Simulation summary

1. ZrCl4 adsorbed on Si-terminated ZrSi2(021) (axes c < a < b): detailed balance with unit sticking on optB88-vdW//rev-vdW-DF2 (remark: the same calculation in rev-vdW-DF2 missed its lab check on binding energies) log10 k_des (s⁻¹) at 200 °C 1.2, log10 k_des (s⁻¹) at 300 °C 4.0, log10 k_des (s⁻¹) at 400 °C 6.0
2. aqueous-phase hydrolysis of the Al-O linkage by water in the AlF2(H2O)-OAl(OH)2(H2O) cluster representing Al2O3, neat H₂O, hydrolytic route, 3 added explicit H₂O: r2SCAN-D4/SMD//B3LYP-D4 (remark: this method missed its lab check; the metal has fewer neighbors than in many solids, so may react far more easily than its film; the metal may hold too few waters; ωB97M-V's barriers on metals are below measured ones; forms with a further bridge, which can be much lower, were left out) ΔG‡ at 25 °C (maximum rise in G from the reactants or any prior minimum) 46.2 kJ mol⁻¹, log10 k (Eyring, per bond, k in s⁻¹, 25 °C, pure water) 4.7